Computed values

monoclinic Au2SbF8 (space group C2/m), 197Au Mössbauer spectrum
functional: r2SCAN+rVV10
ΔEQ(Au): -2.07 mm/s
principal EFG component Vzz at the Au site: -17.7 ×10²¹ V/m²
asymmetry parameter η of the Au EFG tensor: 0.79

monoclinic YIrF7 (space group P21/c), 193Ir Mössbauer spectrum
functional: r2SCAN meta-GGA
ΔEQ(Ir): -6.49 mm/s
principal EFG component Vzz at the Ir site: -42.0 ×10²¹ V/m²
asymmetry parameter η of the Ir EFG tensor: 0.07

La3Au2Ga9 (space group Immm), 197Au Mössbauer spectrum
functional: r2SCAN meta-GGA
ΔEQ(Au): 0.12 mm/s
principal EFG component Vzz at the Au site: 1.16 ×10²¹ V/m²
asymmetry parameter η of the Au EFG tensor: 0.21

monoclinic Y3Au2Al4 (space group C2/m), 197Au Mössbauer spectrum
functional: r2SCAN meta-GGA
ΔEQ(Au): 3.74 mm/s
principal EFG component Vzz at the Au site: 34.8 ×10²¹ V/m²
asymmetry parameter η of the Au EFG tensor: 0.28